Calculated properties

compound  space group  functional  result
CsAgI2  Cmc21  at 0 K, r²SCAN  largest clamped electro-optic coefficient 3.38 pm/V; largest product of refractive index cubed and clamped Pockels coefficient 24.5 pm/V; max. n³r^S/ε (ε parallel to the field) 2.05 pm/V
Y2Ti2O7  P21  at 0 K, r²SCAN  largest clamped electro-optic coefficient 12.11 pm/V; clamped n³r along the optimal direction 137.2 pm/V; max. n³r^S/ε (ε parallel to the field) 4.64 pm/V
NaNbO2F2  P21/c  at 0 K, the Pockels tensor  largest clamped electro-optic coefficient 0.00 pm/V; max. n³r^S/ε (ε parallel to the field) 0.00 pm/V; clamped n³r along the optimal direction 0.0 pm/V
Mo(PO4)N  Cmc21, #36  at 0 K, r²SCAN  largest clamped electro-optic coefficient 32.47 pm/V; clamped n³r along the optimal direction 394.5 pm/V; max. n³r^S/ε (ε parallel to the field) 25.86 pm/V
Cs3GeI3Br2  Amm2, #38  at 0 K, r²SCAN  largest clamped electro-optic coefficient 31.25 pm/V; largest product of refractive index cubed and clamped Pockels coefficient 206.0 pm/V; max. n³r^S/ε (ε parallel to the field) 24.71 pm/V
NaNbSi2O7·3H2O  P1  at 0 K, r²SCAN  largest clamped electro-optic coefficient 12.59 pm/V; largest product of refractive index cubed and clamped Pockels coefficient 65.8 pm/V; n³r^S/ε in the optimum orientation (ε ∥ applied field) 7.33 pm/V
cesium germanium iodide (CsGeI3)  R3m, #160  at 0 K, r²SCAN+rVV10  largest clamped electro-optic coefficient 65.04 pm/V; clamped n³r along the optimal direction 1157.9 pm/V; max. n³r^S/ε (ε parallel to the field) 66.08 pm/V
SrPb(CO3)2  R3m  at 0 K, PBEsol  largest clamped electro-optic coefficient 7.73 pm/V; largest product of refractive index cubed and clamped Pockels coefficient 61.6 pm/V; max. n³r^S/ε (ε parallel to the field) 3.40 pm/V
KTaSiO5  P41, #76  at 0 K, r²SCAN  largest clamped electro-optic coefficient 5.27 pm/V; max. n³r^S/ε (ε parallel to the field) 1.76 pm/V; clamped n³r along the optimal direction 31.6 pm/V
K2TiS3  Imm2, #44  at 0 K, r²SCAN+rVV10  largest clamped electro-optic coefficient 12.25 pm/V; clamped n³r along the optimal direction 139.0 pm/V; max. n³r^S/ε (ε parallel to the field) 9.26 pm/V
zinc-blende silver iodide  -  at 0 K, r²SCAN+rVV10  largest clamped electro-optic coefficient 4.87 pm/V; largest product of refractive index cubed and clamped Pockels coefficient 49.9 pm/V; n³r^S/ε in the optimum orientation (ε ∥ applied field) 7.85 pm/V
RbTlF4  Pbcm, #57  at 0 K, the Pockels tensor  largest clamped electro-optic coefficient 0.00 pm/V; max. n³r^S/ε (ε parallel to the field) 0.00 pm/V; clamped n³r along the optimal direction 0.0 pm/V